Simulation summary

Ge channel with an amorphous Ga0.7Al0.3O1.5 dielectric | dielectric-dependent PBE0 (remark: a learned potential made the glass; this method failed its lab check) | calculated insulator band gap: 5.377 eV
amorphous Zr0.7Si0.3O2 on 4H-SiC | dielectric-dependent PBE0 (remark: a learned potential made the glass) | calculated insulator band gap: 6.224 eV
GaN channel with an amorphous HfxTi1−xO2 (x = 0.7) dielectric | dielectric-dependent PBE0 (remark: a learned potential made the glass) | calculated insulator band gap: 5.291 eV
amorphous B0.9Y0.1O1.5 on GaN | dielectric-dependent PBE0 (remark: a learned potential made the glass) | calculated insulator band gap: 9.211 eV
Si channel with an amorphous TiO2 dielectric | dielectric-dependent PBE0 (remark: a learned potential made the glass; this method failed its lab check) | calculated insulator band gap: 4.660 eV
amorphous Si0.7Ga0.3O1.13N0.48 on 4H-SiC | dielectric-dependent PBE0 (remark: a learned potential made the glass) | calculated insulator band gap: 5.990 eV
4H-SiC channel with an amorphous Si0.8Ta0.2O2.1 dielectric | dielectric-dependent PBE0 (remark: a learned potential made the glass) | calculated insulator band gap: 8.245 eV
GaSb channel with an amorphous Sr0.6B0.4O0.73N0.31 dielectric | dielectric-dependent PBE0 (remark: a learned potential made the glass; this method failed its lab check) | calculated insulator band gap: 4.892 eV